First-principles data

crystal	symmetry	system	method	remark	result	experiment
rock-salt HgSe	Fm-3m	4.5 GPa	HSE06 hybrid DFT	-	calculated energy band gap 0.00 eV	HgSe (F-43m) at ambient pressure: band gap = 0.0 eV (zero-gap material)
tetragonal Ga3NbMn4	I4/mmm	-	SCAN	-	magnetization M 1.51 Bohr magnetons per atom	-
La2FeCoO6	R-3	-	PBEsol+DMFT	-	long-time d-shell moment in the paramagnet (maximum over sites) 4.493 Bohr magnetons; largest unscreened (instantaneous) d-shell local moment 4.553 Bohr magnetons	-
Mg2Y3Sn	P-3m1	-1.2% biaxial strain in the (0001) plane	SevenNet-0 (machine-learned potential)	-	V/N 27.0 A^3/atom	-
tetragonal ordered In0.5Al0.5Ni	P4/mmm	-	r2SCAN meta-GGA	doubtful	c lattice constant 6.265 Å	-
triclinic GaInLiNaS4	P1	-	MACE-MPA-0 (machine-learned potential)	-	V/N 24.7 A^3/atom	-
C4H7N3S2	P21/c	-	SevenNet-0+D3(BJ) (machine-learned potential)	doubtful: it relaxed to a cell whose proportions differ from the given one's by over 8%	formation energy per atom -0.10 eV per atom	-
orthorhombic TiCu2BaS4	I222	3 GPa	GW (G0W0@r2SCAN)	-	calculated minimum direct band gap 1.393 eV	-
tetragonal Al4CoPt5	P4/mmm	-	PET-OMat-S (machine-learned potential)	without LO-TO splitting	highest optical phonon frequency at Γ 329 cm^-1	-
orthorhombic WNb2VSe8	Pmm2	-	r2SCAN+rVV10	-	density of states within about 0.4 eV of the Fermi energy 0.310 states/eV per atom; max. atomic spin moment m_s 1.403 Bohr magnetons	-
orthorhombic AlIn2Sb3	Cmcm	-	r2SCAN meta-GGA	-	density of states within about 0.4 eV of the Fermi energy 0.392 states/eV per atom	-
monoclinic Ga3ZnMg2Sr2Si4	Cm	-	r2SCAN meta-GGA	-	V/N 20.4 A^3/atom	-